| compound | symmetry | case | functional | remark | result |
|---|---|---|---|---|---|
| Si solute at the CSL-matched Rh(111)‖Ti(0001) interface | - | one solute atom per 1.00 nm², with Ti strained 1.6% and 1.6% to fit a 16:13 surface-cell match at 13.9° rotation | RPBE | the same calculation in r2SCAN missed its lab check; an idealized interface, with no sites tried inside the Ti; a lower structure may exist; the conductor would break within itself first | effect of solute on work of separation, per solute atom, Rice-Wang (positive = cohesion-enhancing, negative = embrittling), Ti-side fracture surface carrying the solute 0.95 eV |
| Al(C2H5)Cl(ads) → AlCl(ads) + C2H5(ads) on mixed-terminated (Al/Ru) RuAl(110) | - | - | optB88-vdW//rev-vdW-DF2 | the same calculation in rev-vdW-DF2 missed its lab check; an earlier saddle may be higher | barrier height from the adsorbed reactant to the transition state 0.35 eV |
| W atom occupying an Ru site in amorphous Ru50Ta50 | - | averaged over sites | r²SCAN | not checked against measurements; a learned potential made the glass; only 1 site gave a value; sites were chosen for an easy hop of the host's atom | dopant–vacancy pair binding energy, adjacent Ru vacancy, positive if attractive -0.17 eV |
| hafnium(IV) silicate | #141 | La on the Hf site adjacent to interstitial H (La_Hf–H_i), charge +2, spin 1, about C1 symmetry, nucleus: O with 1 Si at 1.65 Å and 1 Hf at 2.09 Å, with the most spin | r2SCAN on HSE06 geometries | the defect's images may have set the spin's place; in a test radical the isotropic part was over 25% off the all-electron value | a_iso(¹⁷O) -40.4 MHz; anisotropic ¹⁷O hyperfine coupling constant b (A∥ = a + 2b) -40.8 MHz |